Computed values

1. FeNa$_2$Br$_4$ [Cmmm]: PBEsol+SOC net spin moment 0.6 Bohr magnetons per atom